With DFT (r2SCAN), we obtain for a Si0.6Zr0.4O2/Si gate stack (remark: a learned potential made the glass; this method failed its lab check) an insulator mass density ρ of 3.211 g/cm³ and an electronic dielectric constant of the gate insulator of 2.837.
Calculations on a Si0.8Zr0.2O2/monolayer WSe2 gate stack with DFT (r2SCAN) (remark: a learned potential made the glass; this method failed its lab check) yield an insulator mass density ρ of 2.627 g/cm³ and an electronic dielectric constant of the gate insulator of 2.398.
Calculations on a B0.7La0.3O1.5/4H-SiC gate stack with DFT (r2SCAN) (remark: a learned potential made the glass) yield an insulator mass density ρ of 3.626 g/cm³ and an electronic dielectric constant of the gate insulator of 2.807.
With DFT (r2SCAN), we obtain for a La0.6Y0.4O0.91N0.39/GaN gate stack (remark: a learned potential made the glass) an insulator mass density ρ of 5.330 g/cm³ and an electronic dielectric constant of the gate insulator of 4.682.
With DFT (r2SCAN), we obtain for a SiO0.8N0.8/Ge gate stack (remark: a learned potential made the glass; this method failed its lab check) an insulator mass density ρ of 2.489 g/cm³ and an electronic dielectric constant of the gate insulator of 2.884.
Calculations on a Zn0.8Sr0.2O/GaN gate stack with DFT (r2SCAN) (remark: a learned potential made the glass) yield an insulator mass density ρ of 5.082 g/cm³ and an electronic dielectric constant of the gate insulator of 3.884.
With DFT (r2SCAN), we obtain for a Hf0.7Ga0.3O1.85/Si3Ge gate stack (remark: a learned potential made the glass; this method failed its lab check) an insulator mass density ρ of 7.637 g/cm³ and an electronic dielectric constant of the gate insulator of 3.803.
Calculations on amorphous Pr0.9Hf0.1O1.55 on InGaAs2 with DFT (r2SCAN) (remark: a learned potential made the glass; this method failed its lab check) yield an insulator mass density ρ of 6.494 g/cm³ and an electronic dielectric constant of the gate insulator of 4.136.
Calculations on a Ge0.8B0.2O1.9/4H-SiC gate stack with DFT (r2SCAN) (remark: a learned potential made the glass) yield an insulator mass density ρ of 3.270 g/cm³ and an electronic dielectric constant of the gate insulator of 2.429.
With DFT (r2SCAN), we obtain for a Ta0.8Sc0.2O2.3/GaN gate stack (remark: a learned potential made the glass) an insulator mass density ρ of 6.470 g/cm³ and an electronic dielectric constant of the gate insulator of 3.894.
Calculations on a GeSiO4/4H-SiC gate stack with DFT (r2SCAN) (remark: a learned potential made the glass) yield an insulator mass density ρ of 2.996 g/cm³ and an electronic dielectric constant of the gate insulator of 2.359.
With DFT (r2SCAN), we obtain for an Al0.5Ga0.5O1.29N0.14/Si gate stack (remark: a learned potential made the glass; this method failed its lab check) an insulator mass density ρ of 3.990 g/cm³ and an electronic dielectric constant of the gate insulator of 3.156.
With DFT (r2SCAN), we obtain for a ZrO2/SiGe3 gate stack (remark: a learned potential made the glass; this method failed its lab check) an insulator mass density ρ of 5.262 g/cm³ and an electronic dielectric constant of the gate insulator of 4.525.
Calculations on amorphous Hf0.9B0.1O1.42N0.35 on Si with DFT (r2SCAN) (remark: a learned potential made the glass; this method failed its lab check) yield an insulator mass density ρ of 8.770 g/cm³ and an electronic dielectric constant of the gate insulator of 4.537.
Calculations on a Ba0.5Si0.5O0.91N0.39/GaN gate stack with DFT (r2SCAN) (remark: a learned potential made the glass) yield an insulator mass density ρ of 4.320 g/cm³ and an electronic dielectric constant of the gate insulator of 3.249.
With DFT (r2SCAN), we obtain for amorphous Si0.9Hf0.1O2 on InGaP2 (remark: a learned potential made the glass; this method failed its lab check) an insulator mass density ρ of 2.778 g/cm³ and an electronic dielectric constant of the gate insulator of 2.253.
Calculations on a ZrO2/Ge gate stack with DFT (r2SCAN) (remark: a learned potential made the glass; this method failed its lab check) yield an insulator mass density ρ of 5.262 g/cm³ and an electronic dielectric constant of the gate insulator of 4.525.
With DFT (r2SCAN), we obtain for a Ga0.6Zr0.4O1.7/Si gate stack (remark: a learned potential made the glass; this method failed its lab check) an insulator mass density ρ of 5.076 g/cm³ and an electronic dielectric constant of the gate insulator of 3.842.
With DFT (r2SCAN), we obtain for a Ti0.6Si0.4O2/InGaAs2 gate stack (remark: a learned potential made the glass; this method failed its lab check) an insulator mass density ρ of 2.701 g/cm³ and an electronic dielectric constant of the gate insulator of 3.243.
With DFT (r2SCAN), we obtain for a La0.7Ba0.3O1.16N0.13/GaN gate stack (remark: a learned potential made the glass) an insulator mass density ρ of 5.309 g/cm³ and an electronic dielectric constant of the gate insulator of 4.033.
Calculations on amorphous AlLaO3 on Ga2AsSb with DFT (r2SCAN) (remark: a learned potential made the glass; this method failed its lab check) yield an insulator mass density ρ of 4.780 g/cm³ and an electronic dielectric constant of the gate insulator of 3.421.
Calculations on a Si0.9Mg0.1O1.16N0.5/GaN gate stack with DFT (r2SCAN) (remark: a learned potential made the glass) yield an insulator mass density ρ of 2.486 g/cm³ and an electronic dielectric constant of the gate insulator of 2.625.
With DFT (r2SCAN), we obtain for a SiO2/SiGe3 gate stack (remark: a learned potential made the glass; this method failed its lab check) an insulator mass density ρ of 2.308 g/cm³ and an electronic dielectric constant of the gate insulator of 2.179.
With DFT (r2SCAN), we obtain for a SiO1.71N0.19/SiGe3 gate stack (remark: a learned potential made the glass; this method failed its lab check) an insulator mass density ρ of 2.292 g/cm³ and an electronic dielectric constant of the gate insulator of 2.270.